Simulation summary

Calculations on Cu4AuZn4 (space group I4/mmm) with r²SCAN yield an absolute value of the nuclear quadrupole coupling constant of gold of 43.4 MHz and an Au NQR frequency ν_NQR (highest line) of 21.7 MHz.

Calculations on the 197Au Mössbauer spectrum of MgCu2Au (space group Pmmn) with r²SCAN yield an Au Mössbauer ΔEQ of 0.77 mm/s, an electric field gradient Vzz at Au of 6.81 ×10²¹ V/m² and an asymmetry parameter of the electric field gradient at Au of 0.65.

With r²SCAN, we obtain for 193Ir Mössbauer spectroscopy of orthorhombic Ba6IrCu2 (space group No. 58) an Ir Mössbauer ΔEQ of 0.34 mm/s, an electric field gradient Vzz at Ir of 2.07 ×10²¹ V/m² and an asymmetry parameter of the electric field gradient at Ir of 0.61.

Calculations on monoclinic MgSeO3·2H2O (space group No. 14) (T = 300 K) with r²SCAN yield an a-axis lattice thermal conductivity of 3.5 W m⁻¹ K⁻¹ and a c-axis lattice thermal conductivity of 2.8 W m⁻¹ K⁻¹.

With HSE06, we obtain for Ti migration by the interstitial mechanism in ZrSiO4 (space group I41/amd) (zircon-type, charge +4) (remark: In r2SCAN a form with the displaced host atom further from the guest, or the host further rearranged, lies up to 0.6 eV below the lowest compact form; The two barriers count from different forms, which explains most of their difference) an Em along [0 0 1] of 1.18 eV.

With r²SCAN, we obtain for monoclinic MnVSe3 (space group No. 11) a convex hull distance ΔE_hull of 25 meV atom⁻¹, a cohesive energy of the solid of 3.97 eV per atom, a density of states at the Fermi level of 0.52 per eV per atom, a bare linear specific-heat coefficient γb of 6.15 mJ/(mol K²) and a ρ of 5.52 g/cm^3.

With r2SCAN with spin–orbit coupling, we obtain for monoclinic Y2CrMnSi2C (space group No. 8) an anisotropy constant K of 0.13 MJ/m³ and a magneto-crystalline anisotropy energy E_MCA of 0.047 meV per magnetic atom.

With r2SCAN with HSE06 band edges, we obtain for a Mg_In center in cubic Ba2InSbO6 (space group No. 225) (optimal growth conditions for forming the defect) an energy of formation for net charge 0 with the electron chemical potential at the VBM of 1.07 eV and an energy of formation for net charge -1 with the electron chemical potential at the VBM of 1.81 eV.

Calculations on orthorhombic antimony selenide (space group No. 62) with r2SCAN+rVV10 and r2SCAN yield a m_pol (holes) of 1.1 m0.

Calculations on a S_N center in monoclinic Hf3O3N2 (space group No. 8) (2a position with (x, y, z) = (0.82, 0, 0.06)) with r2SCAN with HSE06 band edges yield a trap depth Ec − Et (2−/3−) of 0.08 eV.

Calculations on tetragonal Zr6PdPt (space group No. 139) with r²SCAN yield an electric field gradient Vzz at Pt of -14.2 ×10²¹ V/m² and an asymmetry parameter of the electric field gradient at Pt of 0.00.

With r2SCAN with spin–orbit coupling, we obtain for tetragonal Cr2Rh9Zn (space group No. 123) a Cr orbital moment for magnetization along the c axis of 0.018 Bohr magnetons and an orbital magnetic moment of chromium with spins along the a axis of 0.014 Bohr magnetons.

Calculations on KSmTe2 (space group R-3m) with HSE06 yield a Sa (undoped, 900 K) of -47 uV/K.

Calculations on holes in BaSrGe (space group Pnma) with r2SCAN with spin–orbit coupling (remark: The undoped crystal's own electrons and holes change the coefficient by 10 μV/K or more up to 10¹⁸ per cm³ at 300 K, up to 10¹⁹ at 600 K and up to 10²⁰ at 900 K, and the second set's often at heavier doping and lower temperature too. Those values, of which some even have their sign reversed, hang on the gap, and on giving electrons and holes the same relaxation time. r2SCAN usually makes a gap too narrow. HSE06 gives these bands a gap of 0.36 eV) yield a maximum S²σ/τ at 900 K of 16 ×10¹⁰ W/(m K² s).

With r²SCAN, we obtain for 193Ir Mössbauer spectroscopy of tetragonal Ca2Rh3IrSi4 (space group No. 115) an Ir Mössbauer ΔEQ of 2.79 mm/s, an electric field gradient Vzz at Ir of 18.1 ×10²¹ V/m² and an asymmetry parameter of the electric field gradient at Ir of 0.00.

Calculations on R-3m GeSb2Te4(0001) on F-43m BN(110) with r2SCAN+rVV10 with HSE06 band edges (remark: this method missed its lab check) yield a conduction band lineup (GeSb2Te4 measured from BN) of -2.31 eV.

With r2SCAN+U, we obtain for monoclinic RbK2CrF8 (space group No. 10) a saturation magnetic polarisation Js of 0.12 T.

Calculations on Pt5GaSi (space group P4/mmm) with r²SCAN yield an electric field gradient Vzz at Si of 0.44 ×10²¹ V/m².

With r²SCAN, we obtain for monoclinic SrN (strontium mononitride) (space group No. 12) (T = 300 K) a median heat-carrier lifetime in the least thermally conductive direction of 17 ps.

Calculations on conduction electrons in trigonal MgZn4S5 (space group No. 156) with HSE06 with spin–orbit coupling yield a 300 K Seebeck coefficient when doped to 1e+18 carriers per cubic centimeter of -294 uV/K, a 300 K Seebeck coefficient when doped to 1e+19 carriers per cubic centimeter of -118 uV/K and a 300 K Seebeck coefficient when doped to 1e+20 carriers per cubic centimeter of -35 uV/K.

With r²SCAN, we obtain for Yb3Ga5O12 (space group Ia-3d) (at 300 K) an ω at 50% κph accumulation (100 nm grains) of 55 cm^-1 and an ω at 90% κph accumulation (100 nm grains) of 168 cm^-1.

With r2SCAN with spin–orbit coupling, we obtain for tetragonal CrRh12Pt3 (space group No. 123) a Cr orbital moment for magnetization along the c axis of 0.020 Bohr magnetons and an orbital magnetic moment of chromium with spins along the a axis of 0.016 Bohr magnetons.

Calculations on orthorhombic TiAgAu4 (space group No. 47) with r2SCAN with spin–orbit coupling yield an anisotropy constant K of 0.16 MJ/m³ and a magneto-crystalline anisotropy energy E_MCA of 0.11 meV per magnetic atom.

With r²SCAN, we obtain for orthorhombic LaPdPt (space group No. 74) an electric field gradient Vzz at Pt of -26.3 ×10²¹ V/m² and an asymmetry parameter of the electric field gradient at Pt of 0.28.

Calculations on As45Te55 glass (at.%) with r2SCAN with HSE06's shift yield a calculated Eg (Tauc) of 0.832 eV and a refractive index at 1550 nm of 4.003.

Calculations on a Bi_Mo center in 2H-molybdenum disulfide (space group No. 194) with r2SCAN+rVV10 with HSE06 band edges yield a trap level Et − Ev (−/2−) of 1.24 eV and a trap depth Ec − Et (−/2−) of 0.23 eV.

Calculations on 189Os Mössbauer spectroscopy of monoclinic TlOsOBr4 (space group No. 12) with r2SCAN+rVV10 yield a quadrupolar coupling constant at the Os nucleus of -11.91 mm/s, an electric field gradient Vzz at Os of -16.7 ×10²¹ V/m² and an asymmetry parameter of the electric field gradient at Os of 0.22.

With r²SCAN, we obtain for amorphous Al0.6Ca0.4O1.3 on a GaN substrate (remark: a learned potential made the glass) an insulator density of 2.822 g/cm^3 and an optical dielectric constant of the insulator of 2.763.

With r2SCAN+rVV10, we obtain for rhombohedral Rb6OCl3 (space group No. 167) a convex hull distance ΔE_hull of 18 meV atom⁻¹, a cohesive energy of the solid of 2.87 eV per atom and a ρ of 2.99 g/cm^3.

Calculations on monoclinic CsCoPuCl6 (space group No. 4) with r2SCAN+U+rVV10 yield a Co–Cl nearest-neighbor distance of 2.43 Å, a Pu–Cl nearest-neighbor distance of 2.72 Å and a Cs–Cl nearest-neighbor distance of 3.40 Å.

With r2SCAN shifted to the HSE06 gap, we obtain for rhombohedral Ba7Bi(BO3)6 (space group No. 148) a refractive index perpendicular to the c axis at 589 nm of 1.63 and a refractive index nc at 589 nm of 1.55.

With r²SCAN, we obtain for 197Au Mössbauer spectroscopy of cubic Ag3AuS2 (space group No. 214) an Au Mössbauer ΔEQ of -4.88 mm/s, an electric field gradient Vzz at Au of -46.0 ×10²¹ V/m² and an asymmetry parameter of the electric field gradient at Au of 0.00.